First-principles data

r²SCAN predicts that Li2Mg2IrAuIn2 in P-4m2 has a wavelength (dip in reflectance) of 430 nm and a reflectance (dip in reflectance) of 31 %.
r²SCAN gives Fe6Ge6Hf in P6/mmm a plasma frequency of 1.33 eV, a rms Fermi velocity of 2.09 ×10⁵ m/s, a resistivity times mean free path of 69.5 ×10⁻¹⁶ Ω m², a lowest plasma frequency of 1.16 eV, a highest plasma frequency of 1.61 eV and a resistivity times mean free path along best axis of 48.6 ×10⁻¹⁶ Ω m².
r²SCAN+U+rVV10 predicts that Sr2CrCl6 in P21/c has an electron density of states mass of 9.8 m_e, an effective density of conduction states at 300 K of 7.7e+20 per cm³, a distance to the next conduction band of its spin of 0.00 eV, a distance to the conduction bottom of the other spin of 1.67 eV, a hole mass of 25 m_e and a hole density of states mass of 8.9 m_e.
r²SCAN+rVV10 predicts that C11H12O5 in Cc has an electron effective mass of 12.00 electron masses.
r²SCAN+rVV10 predicts that Br6GeSn2 in P-3m1 has a calculated least direct gap of 1.92 eV and a calculated band gap with spin-orbit coupling of 1.89 eV.
r²SCAN gives BLiO6Si2 in P21 an electron mass (at 29° from a) of 0.57 m_e and an electron mass (across that direction) of 0.56 m_e.
r²SCAN predicts that BaCu2Zn3 in P6/mmm has a quadrupole coupling size (Cu) of 5.97 MHz, a highest NQR line (Cu) of 2.99 MHz, a field gradient Vzz (Zn) of 4.22 ×10²¹ V/m², a field gradient's asymmetry (Zn) of 0.63, a quadrupole coupling size (Zn) of 12.5 MHz and a highest NQR line (Zn) of 3.50 MHz.
r²SCAN predicts that BIr2Mg2 in Immm has a field gradient Vzz (Mg) of -1.66 ×10²¹ V/m², a field gradient's asymmetry (Mg) of 0.50, a quadrupole coupling size (Mg) of 7.97 MHz, a highest NQR line (Mg) of 2.29 MHz, a field gradient Vzz (B) of 2.49 ×10²¹ V/m² and a field gradient's asymmetry (B) of 0.23.
r²SCAN+U predicts that FeMn3O24P6Sn2 in P1 has a site moments (Fe) of -3.96 μB.
r²SCAN+U gives MnO6WZn2 in P21/c a magnetic moment of 0.0 μB per atom.
r²SCAN predicts that Ni3Ti5 in I4/mcm has a plasma frequency of 2.16 eV, a rms Fermi velocity of 1.36 ×10⁵ m/s, a resistivity times mean free path of 16.6 ×10⁻¹⁶ Ω m², a lowest plasma frequency of 1.73 eV, a highest plasma frequency of 2.83 eV and a resistivity times mean free path along best axis of 10.9 ×10⁻¹⁶ Ω m².
r²SCAN+rVV10 gives C3H19NNa2O12P2 in P-1 a mean Bader charge (Na) of 0.90 e, a mean Bader charge (C) of -0.11 e, a mean Bader charge (P) of 3.61 e, a mean Bader charge (O) of -1.40 e, a mean Bader charge (N) of -1.19 e and a mean Bader charge (H) of 0.49 e.
HSE gives AgCl5FeTl in C2/c a calculated band gap of 1.9 eV.
HSE gives Cd4HgSe5 in R3m a calculated least direct gap of 0.97 eV, a calculated band gap with spin-orbit coupling of 0.85 eV and a calculated least direct gap with spin-orbit coupling of 0.85 eV.
r²SCAN predicts that CaPt2Sn2 in P21/m has a field gradient Vzz (Ca) of 1.90 ×10²¹ V/m², a field gradient's asymmetry (Ca) of 0.98, a quadrupole coupling size (Ca) of 1.88 MHz and a highest NQR line (Ca) of 0.361 MHz.
r²SCAN predicts that YCr4Al8 in I4/mmm has a log moment slope with log volume of 0.99 and a hydrostatic bulk modulus of 96.8 GPa.